Relaxed structures from a DFT study of Ru on Si's site at the perfect screw dislocation in Si (Fd-3m)

They can include metastable forms and reference structures, such as a clean host or a free molecule. Learned potentials proposed many of the starting structures, and made any amorphous part.

The defect in the dipole's cell (RuSi575, charge -2), relaxed in r2SCAN:
576
Lattice="20.3435 -18.8596 1.9249 19.8426 18.8596 -1.9245 0 0 15.3992" pbc="T T T"
Si 28.895 9.804 -0.957
Si 13.28 8.977 -0.697
Si 26.665 9.049 -0.737
Si 13.279 6.62 -0.63
Si 15.502 9.779 -0.553
Si 24.412 13.004 -0.575
Si 17.765 5.877 -0.463
Si 24.449 5.913 -0.539
Si 19.985 6.682 -0.454
Si 19.974 9.039 -0.495
Si 22.197 9.841 -0.537
Si 15.497 12.137 -0.519
Si 22.187 12.2 -0.484
Si 17.717 12.937 -0.442
Si 17.794 3.522 -0.324
Si 17.691 15.293 -0.31
Si 19.904 16.105 -0.287
Si 13.569 -0.453 0.047
Si 15.734 0.364 -0.032
Si 39.035 0.384 0.015
Si 19.835 18.458 -0.04
Si 32.224 0.307 0.052
Si 5.59 0.442 0.083
Si 24.662 -3.506 0.391
Si 13.504 -2.813 0.358
Si 28.912 0.298 0.441
Si 5.485 2.788 0.359
Si 34.526 3.49 0.408
Si 26.885 -2.708 0.516
Si 11.318 -3.705 0.643
Si 32.327 2.654 0.575
Si 7.717 3.515 0.607
Si 11.307 -6.025 0.718
Si 7.712 5.891 0.7
Si 29.157 -6.636 0.823
Si 30.022 6.643 0.84
Si 30.021 9.006 0.918
Si 9.056 -6.695 1.043
Si 9.927 6.665 1.044
Si 9.927 9.031 0.961
Si 27.813 3.549 1.147
Si 27.788 5.9 1.127
Si 31.355 -5.814 1.151
Si 31.32 -3.413 1.173
Si 12.158 9.792 1.176
Si 25.551 9.839 1.23
Si 12.204 2.68 1.347
Si 14.409 5.847 1.34
Si 25.546 12.205 1.298
Si 6.76 -2.666 1.38
Si 16.633 6.647 1.436
Si 23.331 6.699 1.396
Si 16.624 9.004 1.387
Si 23.321 9.057 1.368
Si 18.847 9.807 1.43
Si 14.375 12.924 1.394
Si 4.542 -3.491 1.502
Si 33.567 -2.777 1.539
Si 25.592 2.765 1.509
Si 14.425 3.489 1.488
Si 21.109 5.901 1.477
Si 18.835 12.164 1.476
Si 21.054 12.967 1.465
Si 10.283 -0.55 1.603
Si 18.919 2.735 1.634
Si 21.133 3.544 1.607
Si 21.023 15.322 1.608
Si 25.514 0.414 1.848
Si 23.346 -0.387 1.918
Si 33.49 -0.428 1.868
Si 2.186 0.414 1.911
Si 12.402 0.355 1.881
Si 18.989 0.384 1.897
Si 35.707 0.368 1.941
Si 16.782 -0.431 1.95
Si 6.672 -0.34 2.029
Si 19.15 -16.123 2.186
Si 21.363 -15.307 2.205
Si 21.287 -3.538 2.205
Si 16.832 -2.785 2.183
Si 23.499 -2.728 2.248
Si 21.348 -12.951 2.334
Si 19.095 -6.697 2.337
Si 21.313 -5.892 2.345
Si 14.62 -3.591 2.289
Si 35.661 2.713 2.275
Si 4.358 3.575 2.286
Si 16.887 -12.212 2.377
Si 23.567 -12.145 2.407
Si 16.882 -9.856 2.425
Si 23.571 -9.787 2.438
Si 19.102 -9.053 2.381
Si 14.631 -5.948 2.419
Si 14.669 -13.015 2.469
Si 25.8 -6.62 2.51
Si 10.153 -2.775 2.511
Si 12.413 -9.101 2.622
Si 25.79 -8.976 2.574
Si 12.416 -6.751 2.629
Si 28.055 -3.48 2.574
Si 31.161 3.494 2.577
Si 28.038 -5.848 2.695
Si 8.812 2.87 2.654
Si 31.151 5.851 2.71
Si 28.795 0.53 2.911
Si 8.707 0.563 2.931
Si 28.896 9.815 2.895
Si 7.935 -5.872 3.034
Si 11.059 5.855 3.038
Si 32.496 -6.709 3.077
Si 28.912 2.847 3.068
Si 26.679 6.673 3.112
Si 26.67 9.04 3.121
Si 7.944 -3.502 3.155
Si 30.273 -2.749 3.194
Si 11.061 3.488 3.179
Si 13.284 6.643 3.221
Si 13.275 9.007 3.151
Si 24.448 5.917 3.316
Si 15.503 9.785 3.296
Si 22.194 9.835 3.308
Si 15.492 12.141 3.33
Si 24.409 12.994 3.262
Si 34.701 -3.58 3.447
Si 24.473 3.562 3.432
Si 17.758 5.87 3.384
Si 19.98 6.676 3.391
Si 19.971 9.033 3.353
Si 22.185 12.193 3.363
Si 17.713 12.943 3.409
Si 3.39 -2.721 3.485
Si 15.565 2.7 3.471
Si 22.255 2.763 3.55
Si 17.783 3.513 3.52
Si 17.686 15.3 3.545
Si 36.916 -2.78 3.558
Si 19.899 16.107 3.569
Si 3.234 -0.379 3.825
Si 36.877 -0.426 3.807
Si 26.752 -0.345 3.753
Si 15.605 0.357 3.825
Si 22.285 0.413 3.821
Si 19.829 18.457 3.846
Si 13.38 -0.459 3.929
Si 20.097 -0.403 3.853
Si 5.401 0.435 3.901
Si 32.507 0.357 3.908
Si 39.081 0.384 3.852
Si 22.491 -16.094 4.104
Si 18.033 -15.342 4.149
Si 17.954 -3.569 4.123
Si 20.164 -2.755 4.099
Si 24.642 -3.487 4.239
Si 13.489 -2.805 4.207
Si 30.392 -0.558 4.194
Si 5.471 2.794 4.211
Si 18.011 -12.985 4.28
Si 24.688 -12.93 4.335
Si 20.23 -12.178 4.27
Si 20.225 -9.821 4.308
Si 22.447 -9.016 4.349
Si 15.757 -6.727 4.332
Si 22.443 -6.657 4.296
Si 17.975 -5.924 4.255
Si 34.52 3.487 4.261
Si 13.541 -12.242 4.44
Si 15.759 -9.083 4.365
Si 24.665 -5.849 4.391
Si 26.863 -2.673 4.359
Si 32.299 2.683 4.41
Si 26.911 -12.146 4.505
Si 13.541 -9.89 4.503
Si 26.914 -9.791 4.516
Si 11.258 -3.53 4.457
Si 7.656 3.686 4.494
Si 11.265 -5.907 4.554
Si 7.67 6.005 4.567
Si 29.15 -6.678 4.686
Si 30.02 6.655 4.695
Si 29.143 -9.036 4.76
Si 9.93 9.028 4.817
Si 30.02 9.015 4.768
Si 9.05 -6.678 4.899
Si 9.923 6.67 4.891
Si 31.404 -6.013 5.008
Si 27.799 5.89 5.018
Si 31.409 -3.693 5.071
Si 27.809 3.526 5.093
Si 12.163 9.774 5.058
Si 25.539 9.854 5.071
Si 25.533 12.211 5.146
Si 6.769 -2.699 5.201
Si 12.214 2.651 5.225
Si 14.408 5.839 5.188
Si 23.322 6.703 5.245
Si 16.624 9.003 5.237
Si 23.316 9.06 5.217
Si 4.548 -3.507 5.34
Si 14.434 3.475 5.342
Si 21.102 5.904 5.325
Si 16.633 6.643 5.287
Si 18.849 9.806 5.279
Si 18.838 12.165 5.324
Si 14.381 12.915 5.255
Si 21.06 12.97 5.314
Si 33.594 -2.81 5.388
Si 25.582 2.782 5.37
Si 8.686 0.532 5.454
Si 18.912 2.737 5.478
Si 21.126 3.549 5.452
Si 21.032 15.328 5.457
Si 33.653 -0.454 5.742
Si 6.566 -0.374 5.735
Si 18.965 0.385 5.726
Si 25.653 0.435 5.668
Si 16.776 -0.433 5.755
Si 23.438 -0.373 5.759
Si 2.193 0.412 5.815
Si 35.821 0.357 5.792
Si 12.301 0.325 5.876
Si 19.167 -16.124 6.034
Si 16.826 -2.784 6.024
Si 21.377 -15.315 6.054
Si 14.616 -3.594 6.134
Si 21.289 -3.53 6.059
Si 23.504 -2.717 6.108
Si 35.672 2.7 6.119
Si 4.357 3.573 6.143
Si 21.356 -12.958 6.183
Si 16.884 -12.212 6.229
Si 19.101 -9.05 6.234
Si 19.095 -6.694 6.191
Si 21.314 -5.886 6.198
Si 14.663 -13.016 6.33
Si 23.574 -12.154 6.259
Si 16.88 -9.855 6.277
Si 23.568 -9.798 6.288
Si 14.632 -5.949 6.261
Si 12.408 -9.09 6.446
Si 25.794 -9.014 6.419
Si 12.409 -6.733 6.433
Si 25.789 -6.652 6.355
Si 28.007 -3.504 6.4
Si 8.82 2.756 6.362
Si 31.127 3.475 6.444
Si 28.014 -5.869 6.542
Si 10.163 -2.885 6.504
Si 31.136 5.844 6.559
Si 30.366 -0.592 6.675
Si 28.892 9.814 6.746
Si 10.266 -0.578 6.779
Si 7.918 -5.869 6.892
Si 30.258 -2.9 6.923
Si 11.042 5.85 6.884
Si 26.654 6.727 6.947
Si 32.505 -6.736 6.992
Si 7.915 -3.502 7.033
Si 28.903 2.762 7.028
Si 11.029 3.481 7.003
Si 13.281 8.973 7.009
Si 26.656 9.072 6.961
Si 13.28 6.616 7.072
Si 15.503 9.777 7.148
Si 24.414 12.999 7.121
Si 17.766 5.877 7.237
Si 24.44 5.926 7.162
Si 19.987 6.681 7.246
Si 19.975 9.038 7.205
Si 22.199 9.84 7.161
Si 15.496 12.135 7.187
Si 22.188 12.199 7.216
Si 34.702 -3.591 7.314
Si 3.409 -2.723 7.329
Si 15.584 2.709 7.33
Si 24.455 3.572 7.289
Si 17.716 12.937 7.261
Si 36.912 -2.784 7.42
Si 22.241 2.767 7.396
Si 17.797 3.523 7.376
Si 17.689 15.293 7.399
Si 19.902 16.104 7.417
Si 32.388 0.303 7.622
Si 22.275 0.413 7.634
Si 13.571 -0.451 7.749
Si 3.363 -0.379 7.69
Si 20.073 -0.402 7.683
Si 26.641 -0.377 7.69
Si 36.859 -0.435 7.709
Si 15.736 0.366 7.671
Si 39.05 0.382 7.724
Si 19.828 18.456 7.678
Si 5.589 0.439 7.786
Si 20.155 -2.753 7.947
Si 28.756 0.549 7.918
Si 22.489 -16.093 7.967
Si 18.039 -15.342 7.992
Si 17.944 -3.564 7.971
Si 18.014 -12.987 8.128
Si 20.232 -12.18 8.116
Si 22.44 -6.662 8.146
Si 17.967 -5.921 8.106
Si 24.643 -3.503 8.088
Si 13.505 -2.811 8.059
Si 5.485 2.785 8.062
Si 34.519 3.463 8.099
Si 24.69 -12.93 8.196
Si 20.225 -9.824 8.157
Si 15.753 -9.083 8.217
Si 22.445 -9.019 8.198
Si 15.748 -6.725 8.184
Si 24.661 -5.862 8.239
Si 26.863 -2.699 8.232
Si 32.299 2.638 8.228
Si 13.525 -12.233 8.292
Si 11.319 -3.702 8.344
Si 7.716 3.511 8.309
Si 26.905 -12.128 8.404
Si 13.525 -9.868 8.351
Si 26.909 -9.778 8.395
Si 11.307 -6.021 8.419
Si 7.711 5.887 8.403
Si 29.144 -6.672 8.537
Si 30.019 6.662 8.549
Si 29.145 -9.033 8.614
Si 30.024 9.022 8.621
Si 9.055 -6.688 8.744
Si 9.926 6.66 8.748
Si 9.925 9.024 8.67
Si 31.367 -5.919 8.869
Si 27.759 3.678 8.915
Si 27.765 5.997 8.855
Si 12.16 9.775 8.891
Si 25.549 9.845 8.938
Si 31.349 -3.56 8.954
Si 12.205 2.681 9.048
Si 14.41 5.849 9.044
Si 25.545 12.209 9.001
Si 6.761 -2.668 9.08
Si 16.634 6.648 9.137
Si 23.33 6.704 9.102
Si 16.625 9.004 9.089
Si 23.32 9.061 9.071
Si 18.848 9.807 9.131
Si 14.372 12.922 9.1
Si 4.542 -3.494 9.201
Si 33.571 -2.808 9.239
Si 25.572 2.792 9.215
Si 14.427 3.49 9.19
Si 21.109 5.902 9.18
Si 18.835 12.163 9.178
Si 21.055 12.966 9.166
Si 10.284 -0.549 9.303
Si 18.922 2.736 9.337
Si 21.136 3.545 9.314
Si 21.022 15.321 9.31
Si 25.498 0.437 9.537
Si 33.442 -0.47 9.584
Si 23.334 -0.378 9.609
Si 35.671 0.345 9.639
Si 2.181 0.412 9.619
Si 12.403 0.356 9.582
Si 18.992 0.386 9.608
Si 16.784 -0.429 9.656
Si 6.673 -0.341 9.731
Si 19.155 -16.125 9.889
Si 21.365 -15.309 9.907
Si 21.284 -3.537 9.905
Si 16.834 -2.783 9.885
Si 21.347 -12.953 10.035
Si 19.093 -6.7 10.038
Si 21.311 -5.891 10.048
Si 14.622 -3.589 9.99
Si 23.494 -2.72 9.951
Si 35.648 2.693 9.975
Si 4.357 3.575 9.988
Si 16.88 -12.224 10.077
Si 23.565 -12.149 10.109
Si 16.877 -9.864 10.125
Si 23.566 -9.791 10.14
Si 19.098 -9.057 10.082
Si 14.633 -5.944 10.12
Si 14.657 -13.032 10.168
Si 25.79 -6.631 10.21
Si 10.153 -2.774 10.211
Si 12.415 -9.093 10.324
Si 25.784 -8.984 10.275
Si 12.418 -6.744 10.33
Si 28.037 -3.503 10.269
Si 31.16 3.468 10.271
Si 28.022 -5.863 10.398
Si 28.81 0.544 10.384
Si 8.813 2.869 10.355
Si 31.155 5.834 10.399
Si 8.707 0.562 10.631
Si 28.897 9.821 10.602
Si 7.935 -5.869 10.737
Si 28.911 2.84 10.743
Si 11.059 5.855 10.741
Si 32.498 -6.733 10.816
Si 26.675 6.702 10.85
Si 26.667 9.06 10.839
Si 7.945 -3.5 10.856
Si 30.247 -2.78 10.857
Si 11.061 3.487 10.881
Si 13.284 6.643 10.928
Si 13.275 9.006 10.865
Si 24.449 5.924 11.023
Si 15.503 9.787 10.998
Si 22.194 9.835 11.012
Si 15.491 12.143 11.035
Si 24.409 12.994 10.966
Si 17.759 5.87 11.085
Si 19.98 6.676 11.094
Si 19.971 9.033 11.054
Si 22.186 12.193 11.064
Si 17.711 12.944 11.11
Si 34.689 -3.581 11.169
Si 3.391 -2.723 11.185
Si 15.566 2.7 11.172
Si 17.784 3.513 11.223
Si 24.474 3.569 11.151
Si 17.681 15.301 11.248
Si 36.903 -2.781 11.264
Si 22.26 2.765 11.26
Si 19.895 16.108 11.269
Si 26.797 -0.325 11.384
Si 3.236 -0.381 11.527
Si 36.82 -0.43 11.534
Si 15.606 0.357 11.529
Si 22.312 0.415 11.537
Si 19.819 18.459 11.541
Si 13.381 -0.458 11.63
Si 20.117 -0.4 11.561
Si 32.377 0.302 11.625
Si 5.402 0.436 11.602
Si 39.041 0.379 11.56
Si 22.49 -16.096 11.807
Si 18.023 -15.352 11.846
Si 17.958 -3.568 11.825
Si 20.17 -2.753 11.803
Si 30.229 -0.604 11.789
Si 24.661 -3.471 11.931
Si 13.491 -2.803 11.908
Si 5.472 2.796 11.912
Si 18.006 -12.993 11.981
Si 24.688 -12.93 12.036
Si 20.226 -12.181 11.97
Si 20.225 -9.822 12.009
Si 22.447 -9.012 12.05
Si 15.758 -6.728 12.032
Si 22.449 -6.651 11.997
Si 17.976 -5.923 11.956
Si 34.507 3.469 11.957
Si 13.539 -12.248 12.139
Si 15.759 -9.085 12.066
Si 24.672 -5.836 12.092
Si 26.88 -2.644 12.054
Si 32.292 2.644 12.106
Si 26.91 -12.144 12.206
Si 13.541 -9.894 12.202
Si 26.914 -9.789 12.217
Si 11.259 -3.528 12.158
Si 7.657 3.688 12.194
Si 11.267 -5.903 12.255
Si 7.671 6.008 12.268
Si 29.145 -6.669 12.393
Si 30.032 6.637 12.395
Si 29.14 -9.028 12.463
Si 9.93 9.037 12.517
Si 30.024 9.001 12.464
Si 9.052 -6.674 12.602
Si 9.923 6.677 12.592
Si 31.385 -5.973 12.717
Si 27.82 5.85 12.719
Si 31.356 -3.649 12.8
Si 27.855 3.469 12.811
Si 12.156 9.799 12.763
Si 25.538 9.859 12.786
Si 6.77 -2.698 12.901
Si 12.214 2.651 12.926
Si 14.409 5.837 12.891
Si 16.625 9.003 12.937
Si 23.316 9.06 12.921
Si 25.533 12.215 12.854
Si 4.548 -3.508 13.041
Si 14.434 3.473 13.043
Si 21.102 5.903 13.028
Si 16.633 6.643 12.987
Si 23.323 6.702 12.952
Si 18.849 9.807 12.979
Si 18.838 12.165 13.023
Si 14.375 12.926 12.955
Si 21.06 12.971 13.013
Si 33.559 -2.805 13.09
Si 25.611 2.776 13.074
Si 8.687 0.532 13.154
Si 18.913 2.736 13.181
Si 21.127 3.548 13.158
Si 21.033 15.329 13.154
Si 6.568 -0.373 13.435
Si 18.974 0.384 13.429
Si 25.749 0.433 13.362
Si 33.487 -0.47 13.517
Si 16.783 -0.434 13.456
Si 23.508 -0.369 13.464
Si 35.701 0.337 13.509
Si 2.186 0.413 13.511
Si 12.299 0.324 13.576
Si 19.154 -16.128 13.736
Si 16.828 -2.785 13.724
Si 21.368 -15.316 13.753
Si 14.617 -3.595 13.833
Si 21.304 -3.525 13.76
Si 23.525 -2.714 13.808
Si 35.65 2.689 13.824
Si 4.356 3.577 13.841
Si 21.355 -12.957 13.883
Si 16.878 -12.219 13.929
Si 19.1 -9.051 13.934
Si 19.099 -6.693 13.891
Si 21.319 -5.883 13.898
Si 14.659 -13.029 14.027
Si 23.575 -12.147 13.958
Si 16.879 -9.86 13.977
Si 23.577 -9.787 13.988
Si 14.632 -5.95 13.96
Si 12.409 -9.094 14.145
Si 25.804 -8.989 14.117
Si 12.41 -6.736 14.131
Si 25.816 -6.619 14.054
Si 28.096 -3.407 14.077
Si 8.821 2.757 14.061
Si 31.168 3.448 14.148
Si 28.04 -5.795 14.24
Si 10.162 -2.884 14.204
Ru 30.358 -0.197 14.223
Si 31.15 5.821 14.258
Si 30.29 -2.477 14.535
Si 10.265 -0.578 14.48
Si 7.918 -5.868 14.594
Si 11.042 5.851 14.581
Si 26.672 6.694 14.645
Si 32.491 -6.703 14.695
Si 7.915 -3.501 14.734
Si 29.01 2.542 14.653
Si 11.029 3.483 14.702
Si 34.688 -3.58 15.01
Si 3.409 -2.721 15.027
Si 15.583 2.706 15.029
Si 24.468 3.557 14.988
Si 36.901 -2.78 15.119
Si 22.25 2.762 15.096
Si 22.305 0.408 15.329
Si 3.365 -0.377 15.383
Si 20.094 -0.402 15.381
Si 26.715 -0.38 15.434
Si 36.838 -0.429 15.389
Si 20.162 -2.753 15.645
Si 22.486 -16.091 15.665
Si 18.02 -15.351 15.692
Si 17.949 -3.563 15.67
Si 18.008 -12.993 15.827
Si 20.227 -12.183 15.814
Si 22.445 -6.663 15.845
Si 17.969 -5.919 15.804
Si 24.693 -12.924 15.894
Si 20.226 -9.826 15.855
Si 15.754 -9.082 15.916
Si 22.446 -9.019 15.896
Si 15.75 -6.725 15.882
Si 24.667 -5.861 15.937
Si 13.529 -12.235 15.99
Si 13.528 -9.872 16.048
Si 26.908 -12.117 16.101
Si 26.917 -9.763 16.091
Si 29.151 -9.006 16.309
